| Crystal | System | Theory | Remark | Initial-state chemical shift of the In 1s binding energy from its mean in the defect-free film [eV] | In 1s binding energy shift without final-state effects, relative to the same atom in the absence of the defect [eV] |
|---|---|---|---|---|---|
| amorphous InGaZnO4 of low density (4.75 g/cm³) | In atom (bonded to 6 O; to 5 O without the defect; 2.85 Å from the defect) at interstitial H (charge +1; as a hydroxyl; nearest metals In at 2.8 Å, In at 2.8 Å, Ga at 2.8 Å, In at 2.9 Å and Ga at 2.9 Å) | r2SCAN | not checked against measurements; a learned potential made the glass; without the cell's charged background, about 0.2 eV higher per unit of positive charge; with the core hole its sign may differ | 0.56 | 0.41 |